Computed values

| Crystal | Symmetry | Functional | Remark | Mixing enthalpy with respect to P-3 SrAl2Ge2O8 and P-3 SrGa2Ge2O8 [meV per atom] |
|---|---|---|---|---|
| trigonal GaAlSrGe2O8 | #143 | SevenNet-l3i5 (machine-learned potential) | doubtful: the cell and its end members may not have kept one structure | 1.395 |